DFT results

TiC5H5Cl3 [P21/m]
functional: r2SCAN+rVV10 shifted to the HSE06 gap
onset of direct absorption at 1 per μm: 3.78 eV
computed onset above band gap: 0.01 eV
onset of direct absorption at 10 per μm: 3.90 eV
direct absorption at 589 nm: 0.00 per μm
efficiency of an ideal solar cell 0.5 μm thick by direct absorption: 0.3 %

K3TlI4 [I4/mmm]
functional: r2SCAN+rVV10
nearest neighbours (K–I): 3.49 Å
nearest neighbours (Tl–I): 3.49 Å

rhombohedral HgVF$_{6}$ (mercury vanadium fluoride) [No. 148]
functional: hybrid DFT (HSE06)
computed band gap: 3.19 eV

cubic V-Co-Zn compound VCo$_{2}$Zn [No. 225]
functional: DFT (r2SCAN)
states at the Fermi level: 0.35 per eV per atom